Simulation summary

| Formula | Symmetry | Method | Mean Ni–neighbor distance (8 nearest neighbors) [angstrom] |
|---|---|---|---|
| CoNi3V2Si6 | Fmm2, No. 42 | r2SCAN meta-GGA | 2.343 |
| Al3Rh3NiPd2Zn3 | Imm2 | GGA-PBEsol | 2.525 |
| Fe3CoNi | Cmcm, No. 63 | GGA-PBEsol | 2.429 |
| Ta10NiIr | P-1, No. 2 | r2SCAN meta-GGA | 2.779 |
| La3CuNi | Cmcm, No. 63 | r2SCAN meta-GGA | 3.087 |